First-principles data

We ran DFT (r2SCAN) on the (110) surface of ScZrRuIr in F-43m (4.5 Å film) and found that its surface energy σ is 1.98 J/m².

When monoclinic RhNi2Pt2 in C2/m, monoclinic is calculated with DFT (PBEsol), the net spin moment is 0.40 μ_B/atom.